Simulation summary

Compound	Space group	Case	Method	Remark	Result
amorphous In-Zn oxide (In:Zn = 2:1)	-	In atom (with a share of the trapped electrons; neighbours O at 2.14, 2.16, 2.21 and 2.26 Å; nearest metal In at 3.22 Å; 2.03 Å from the defect) at an O vacancy with one H 4.4 Å away (charge -1; as H on metal; the missing O was bonded to 2 In and 2 Zn; the metals nearest to the vacant site are In at 1.8 Å, In at 2.0 Å, Zn at 2.2 Å, Zn at 3.2 Å and In at 3.5 Å)	HSE06 ΔSCF on r2SCAN geometries	not checked against measurements; a learned potential made the glass; the structure isn't a minimum in HSE06; it may ionize in a larger cell; metals trap two of the electrons, and in HSE06 such forms are almost never as stable as charge +1; without the cell's charged background, about 0.2 eV higher per unit of positive charge	core-electron binding energy shift ΔCEBE of In 3d from the In mean in the defect-free film -0.39 eV
one S atom on free-standing monolayer 1H-MoS2 with O in place of one S of the upper face	-	arriving from the lower side, at its landing site	r2SCAN+rVV10	-	z coordinate above the sheet's mid-plane -3.56 Å; Bader effective charge of S -0.09 e; magnetic moment on S within the projector augmented-wave sphere 0.00 μ_B; shortest distance from the guest S to the sheet's S 1.91 Å; maximum displacement d_max of any atom in the sheet 0.05 Å; total magnetization 0.00 μ_B
Ge(100)-(2×1), with one H on each dimer atom	-	etch step (*Ge)2GeF2 + HF(g) + NH3(g) → (*Ge)GeF3 + *GeH + NH3(g) (HF breaking the Ge-Ge back bond, with NH3 as the proton's relay; once the site has reacted with 1 HF), 1.28 nm² cell	HSE06-D3(BJ)//r2SCAN+rVV10	not checked against measurements	energy change on co-adsorbing the two unreacted molecules (negative means bound) -1.09 eV; E(separated products) − E(separated reactants) 0.06 eV; reaction energy from separated reactants to adsorbed products -0.23 eV; E_des of the gaseous product 0.30 eV
zinc-blende GaAs	F-43m	Cu on Ga's site next to Si on As's site, in its lowest form at each charge	HSE06	the pair may not be bound	(-1/-2) charge transition level above the VBM at -1.5% hydrostatic volume change 0.751 eV; (-1/-2) charge transition level above the VBM at +1.5% hydrostatic volume change 0.720 eV; charge transition level ε(-1/-2) relative to the VBM at -2% biaxial strain in the (001) plane, most favorable defect orientation 0.722 eV; charge transition level ε(-1/-2) relative to the VBM at +2% biaxial strain in the (001) plane, most favorable defect orientation 0.608 eV; CTL (-1/-2) from the valence band edge at -1% strain, [110] uniaxial loading, most favourable orientation 0.714 eV; CTL (-1/-2) from the valence band edge at +1% strain, [110] uniaxial loading, most favourable orientation 0.716 eV
2H-AlN	-	C incorporated on the N sublattice neighboring the N vacancy (C_N–V_N), charge +3, Cs symmetry, atom: the defect's C, with 4 Al as neighbours	r²SCAN	-	Einstein wavenumber ν̃_E in the stiffest direction with the remaining atoms held fixed 788 cm⁻¹; middle principal Einstein frequency of the atom with the rest of the lattice held fixed 567 cm⁻¹; lowest principal Einstein frequency of the atom with the rest of the lattice held fixed 476 cm⁻¹
gaseous Hf(NHMe)4	-	name: tetrakis(methylamido)hafnium	G0W0@ωB97X-D3(BJ)//ωB97X-D3(BJ)	not checked against measurements	binding energy of occupied level 1 counted down from the HOMO, degenerate levels counted once 8.3 eV; binding energy of occupied level 2 counted down from the HOMO, degenerate levels counted once 8.7 eV; binding energy of occupied level 3 counted down from the HOMO, degenerate levels counted once 8.9 eV; binding energy of occupied level 4 counted down from the HOMO, degenerate levels counted once 11.4 eV; binding energy of occupied level 5 counted down from the HOMO, degenerate levels counted once 11.8 eV; binding energy of occupied level 6 counted down from the HOMO, degenerate levels counted once 13.7 eV
hexagonal NNb	P-6m2, hexagonal	Cr diffusion via vacancies, substitutional on the Nb site, paired with V_Nb	r²SCAN	-	chromium Bader net charge in the minimum-energy state 1.17 e; μ(Cr) in the lowest-energy state 2.45 μ_B; ΔV_rel (ground state) -7.3 Å³; nearest chromium-nitrogen separation in the lowest-energy state 2.14 Å; nearest chromium-niobium separation in the lowest-energy state 2.71 Å
cubic AlOs	Pm-3m, cubic	unsupported 4.03-nm-thick nanosheet with (110) faces, made, decomposed using atomic-sphere projections, conduction along [001] at 300 K, film of 19 atomic planes	r²SCAN	-	relative surface-state contribution to the ballistic conductance (states with over 75% weight within 5 Å of the surface) 2 %
bixbyite In2O3	Ia-3	Zr on In's site next to interstitial O, charge 0, spin 1/2, on the In site with 6 O at a mean 2.19 Å, about C1 symmetry, nucleus: O with 3 In at 2.11 to 2.23 Å and 1 Zr at 2.18 Å, 2.49 Å from the atom with the most spin	HSE06	this charge is never the stable one; the sign means little, as η is near 1	¹⁷O nuclear quadrupole coupling e²Qq/h -1.02 MHz; quadrupole asymmetry parameter 0.93
reaction [In(OH)3–OSi(OH)3]⁻(aq) + H3PO4(aq) (In–O cleavage, In silicate cluster model)	-	with 3 extra explicit water molecules and 1 M etchant, route where the new group first attaches to the metal	PBE0-D3(BJ)/SMD//B3LYP-D4	this method missed its lab check; a structure keeps a stray imaginary mode; the metal has fewer neighbors than in many solids, so may react far more easily than its film; the metal may hold too few waters; ωB97M-V's barriers on metals are below measured ones; forms with a further bridge, which can be much lower, were left out	ΔG‡(25 °C, largest rise from reactants or any earlier minimum) 34.3 kJ mol⁻¹
a bilayer of GaSe-type GaInS2 (S-Ga-In-S from the bottom) on GaSe in AbbA BccB stacking	-	sites lettered from the bottom, anions in capitals, strained to a common lattice	r2SCAN+rVV10	not checked against measurements	valence band edge vs. the vacuum level above the top surface (at 0.14 of the way along Γ→K) -6.296 eV; fraction of the VBM state localized on layer 1 from the bottom 70 %; fraction of the VBM state localized on layer 2 from the bottom 30 %; energy of the conduction band bottom at the zone centre with the top-side vacuum level set to zero -4.489 eV; CBM weight on layer 1 from the bottom 9 %; CBM weight on layer 2 from the bottom 91 %
monoclinic HfO2	P2_1/c, monoclinic	N incorporated on the O sublattice neighboring a Li interstitial (N_O–Li_i), charge +1, spin 1/2, on the O site with 3 Hf at a mean 2.08 Å, about C1 symmetry, nucleus: Hf with 6 O at 2.05 to 2.24 Å and 1 N at 2.14 Å, 2.14 Å from the atom with the most spin	DD-PBE0 on HSE06 geometries	this charge is never the stable one; the isotropic part lacks core polarization	A_iso(¹⁷⁷Hf) -11.7 MHz; ¹⁷⁷Hf anisotropic hyperfine parameter b (A∥ = a + 2b) 1.59 MHz
amorphous In-Zn-O with In:Zn = 5:1	-	In atom (bonded to 6 O at 2.09 to 2.33 Å), quenched sample no. 6, free of defects	HSE06 on r2SCAN geometries	such values missed their lab check, which had only other elements; a learned potential made the glass; the sign means little, as η is near 1	nuclear quadrupole interaction constant C_Q(¹¹⁵In) 188 MHz
β-Si3N4(0001) (6.0 NH2/nm², 6.0 NH/nm²)	-	N atom (in Cl4H3N2Si2; bonded to H, N and Si; accepting an H bond from N) of the adsorbed product of the step N-Si(SiCl3)Cl2* + N2H4 → N-Si(SiCl3)Cl(NHNH2)* + HCl (earlier: Si2Cl6 binds at N-H and loses Cl as HCl; SiCl3 = trichlorosilyl), areal coverage of 0.67 per square nanometer	r2SCAN ΔSCF on r2SCAN+rVV10 geometries	not checked against measurements; the product may have lower forms	N 1s binding energy shift relative to N bonded to 2 H and N in gas-phase N2H4 -2.16 eV; N 1s chemical shift in the initial-state approximation, referenced to nitrogen bonded to 2 H and one N in the free N2H4 molecule 0.00 eV; core-hole screening contribution to the N 1s binding energy shift with respect to N bound to 2 H and another N in gaseous N2H4 -2.16 eV
BaF2(111)	-	reaction Ba* + 2 F* + 2 HNMe2(g) → Ba vacancy + Ba(NMe2)2(g) + 2 HF(g) at a top Ba atom (originally bonded to 7 F), 1.48 nm² cell	rev-vdW-DF2//r2SCAN+rVV10	r2SCAN+rVV10 missed its lab check on which materials etch	overall reaction energy per removed atom 8.81 eV
H migration along the Σ9 (114)[1-10] symmetrical tilt grain boundary in fcc Rh	-	-	PBEsol	the same calculation in r2SCAN missed its lab check	excess energy of H on a substitutional site over the most favorable H configuration there 1.34 eV; energy of H in the interstitial position above its ground-state configuration there 0.00 eV
rock salt GaN with Mg on 16.7% of the cation sites and Ge on 16.7% of the cation sites	-	stress-free, one quasi-random Ga32Mg8Ge8N48 cell	r²SCAN	not checked against measurements	lattice constant a 4.227 Å
reaction Co(acac)3* → Co(acac)2* + acac* on Si-terminated CoSi2(111) precovered with 16.1 Si per nm²	-	1.49 nm² cell, acac: acetylacetonate	RPBE//rev-vdW-DF2	the barrier may be far too high, as the path may not begin at the reactant's lowest pose; DFT didn't follow the whole path	transition-state energy relative to the gas-phase reactant 1.93 eV
clean Si(001)-2×1	-	gain peak (mostly the symmetric Si-H stretch of SiH2 bonded to C and Ge) in the infrared difference spectrum (after less before, reacting groups only, field normal to the surface, 20 cm-1 line width) of the step SiH3CH3(g) → SiH2CH3* + H* (at neighbouring atoms of two dimers in one row (bare Ge and bare Ge)), 2.4 nm² cell	r2SCAN+rVV10	not checked against measurements; the product may have lower forms	per-cell gain in infrared absorption intensity, given as that of one equally tall line 29 km/mol
Ga on Cu's site in amorphous Cu50Ta50	-	mean over sites	PBEsol on r2SCAN geometries	the same calculation in r2SCAN missed its lab check; a learned potential made the glass; only 2 sites gave a value; sites were chosen for an easy hop of the host's atom	Ea(vacancy hop) − Ea(Cu self-hop), from barrier difference minus vacancy binding -0.27 eV
SnS2/Al2Se3 heterobilayer with polar α-In2Se3-type Al2Se3	-	1×1 on 1×1 unit cells, mismatch taken up by the polar layer, its dipole directed away from SnS2, which is on the side with sixfold coordination	r2SCAN+rVV10	not checked against measurements	Eb 15.87 meV/Å^2; interlayer distance between facing atomic planes 3.200 Å; electrostatic potential difference (top vacuum minus bottom vacuum) -2.073 V; transferred electron density Δn from the polar layer to SnS2 2.20 ×10¹² cm⁻²
amorphous In-Ga-Zn oxide (In:Ga:Zn = 10:1:1)	-	O atom (bonded to 3 In and 1 Zn; 3.27 Å from the defect) at interstitial H (charge +1; as a hydroxyl; nearest metals Zn at 2.5 Å, In at 2.8 Å, In at 2.9 Å, In at 2.9 Å and In at 3.0 Å)	r²SCAN	not checked against measurements; a learned potential made the glass; without the cell's charged background, about 0.2 eV higher per unit of positive charge; with the core hole its sign may differ	initial-state contribution to the O 1s binding energy shift from the average over O atoms in the defect-free film 0.15 eV; initial-state ΔBE(O 1s) vs. the same atom without the defect -0.11 eV
initially clean Cu(111) with 6.1 Cl atoms added per nm²	-	recoil ejection of CuCl from the surface, kick along the outward normal to the group CuCl as a whole with ligands that it shared with its neighbours, which has 9 Cu-Cu and 2 Cl-Cu bonds to the surface and whose Cu lies 1.86 Å below the highest atom, 0.66 nm² cell at 0 K	PBEsol on r2SCAN geometries	the same calculation in r2SCAN missed its lab check on differences between elements' cohesive energies	unrelaxed removal energy of neutral CuCl (all atoms fixed) 4.95 eV
amorphous oxide with a metal composition of In:Ga:Zn = 4:1:1	-	In atom (bonded to 6 O; 3.07 Å from the defect) at an O vacancy holding one H (charge -1; as H on metal; the missing O was bonded to 3 In; nearest metals In at 1.4 Å, In at 2.2 Å, In at 2.6 Å, In at 3.6 Å and Ga at 3.8 Å)	r²SCAN	not checked against measurements; a learned potential made the glass; metals trap two of the electrons, and in HSE06 such forms are almost never as stable as charge +1; includes a lasting rearrangement of the glass; without the cell's charged background, about 0.2 eV higher per unit of positive charge; with the core hole its sign may differ	initial-state contribution to the In 1s binding energy shift from the average over In atoms in the defect-free film 0.17 eV; initial-state ΔBE(In 1s) vs. the same atom without the defect -0.30 eV
8-formula-unit perovskite BaZrO3 cell containing 2 Nb in place of Zr and 1 vacant Ba site	-	most stable of the configurations tested, unstressed R-3m structure	r2SCAN+rVV10	not checked against measurements	proportion of the valence band edge derived from oxygen states 0.99; relative contribution of Nb orbitals to the CB edge 0.50; relative contribution of Zr orbitals to the CB edge 0.39; relative contribution of O orbitals to the CB edge 0.07
MoCl5* + SiCl3* → MoCl4* + SiCl4* on Mo/Si-terminated t-MoSi2(110)	-	-	harmonic transition-state theory on RPBE//rev-vdW-DF2	-	log10 of the forward rate constant in site⁻¹ s⁻¹ at 200 °C and unit coverages 5.4; log10 of the forward rate constant in site⁻¹ s⁻¹ at 300 °C and unit coverages 6.7; log10 of the forward rate constant in site⁻¹ s⁻¹ at 400 °C and unit coverages 7.7; log10 of the reverse rate constant in s⁻¹ at 300 °C, per site at unit coverages 6.1
Pt/Au(111) (single adatom, B step, triangular microfacet)	-	-	transition-state theory on PBEsol with r2SCAN+rVV10's prefactor	the same calculation in r2SCAN+rVV10 missed its lab check on barriers; the adatom is metastable, as it's lower once it enters or rearranges the surface; the prefactor is assumed, and may be tenfold off	exchange rate per path for step descent at 25 °C 1.3e+08 s⁻¹; exchange rate per path for step descent at 100 °C 8.6e+08 s⁻¹; exchange rate per path for step descent at 250 °C 7.4e+09 s⁻¹; exchange rate per path for step descent at 400 °C 2.4e+10 s⁻¹
decomposition of surface-bound SiH3CH3 to surface-bound SiH2CH3 and H on Si-terminated PtSi(011) (b < a < c) bearing an Cl precoverage of 6.3 per nm²	-	surface cell area 1.58 nm²	RPBE//rev-vdW-DF2	the surface itself rearranges; it binds differently on the clean surface	ETS(covered) − ETS(clean), both relative to the gas phase 0.82 eV
Sc at the Σ19 (116)[1-10] symmetric tilt grain boundary in bcc Mo	-	one solute atom per 0.61 nm²	PBEsol	only its sign in r2SCAN was checked against measurements	ΔW_sep per solute atom (Rice-Wang), solute at the most stable site of either fracture surface, negative for embrittlement -0.47 eV
polar orthorhombic ZrO2 (space group Pca2_1) with 3.12% of the cations replaced by Si and 3.12% by Ce	-	mechanically free, single Zr30SiCeO64 SQS, monodomain, long axis as 1, polarization as 3, sign of P taken from the fluorite reference	r2SCAN+rVV10	not checked against measurements	effective d33,f of a film clamped by its substrate, along c -5.27 pm/V
B/P co-doped amorphous silica (3 B and 2 P per 14 Si, Si28B6P4O75 supercell)	-	reaction B-O + H2S → B-SH + H-O of one molecule with one B-O bond, reactant complex at one typical site, bond length 1.35 Å, attacked B bound to 3 O, leaving O bound to 1 B and 1 Si with a bond angle of 142°	r2SCAN+rVV10	the glass is a bond-switching model	leaving-group distance d(B–O_lg) at the attacked B 1.35 Å; d(B–S) between the attacked atom and the S from the molecule 4.31 Å; distance between the S of the molecule and the transferred H 1.34 Å; distance between the leaving O and the transferred H 4.65 Å
HfO4Zr	Pc, monoclinic	O vacancy neighboring a H interstitial (V_O–H_i), at an O site coordinated by 2 Hf and 2 Zr (mean distance 2.19 Å), magnetic moment 1 μB in charge state 0 and 0 μB in charge state -1, metastable configuration in charge state 0	HISS	one charge is never the lowest (negative U); such values missed their lab check	E_opt (vertical), electron photoionization to the conduction band from charge -1 2.18 eV